First-principles data

r²SCAN+rVV10 predicts that RbGeI3 (space group P2_12_12_1, #19) has a calculated density of 4.69 g cm⁻³, a formation energy with respect to competing phases of -16 meV atom⁻¹ and an energy of cohesion of 2.74 eV atom⁻¹.
r²SCAN gives Cu4TiTe4 (space group Amm2, #38) a ΔHf of -0.24 eV atom⁻¹.
PBE gives Rb2LaReO6 (space group Fm-3m) a computed Eg of 1.68 eV.
r²SCAN predicts that WRu2B (space group C2/m, #12) has a modulus of rigidity (G) of 157 GPa and an elastic modulus (E) of 408 GPa.